Computed values

When 1/2[1$\bar{1}$0](111) slip in CSi (space group F$\bar{4}$3m, #216) (in the shuffle set, with 10×10²⁰ free electrons per cm³) is calculated with LDA on r²SCAN geometries (remark: not checked against measurements), the γ$_{us}$ (normal relaxation only) is 3804 mJ/m².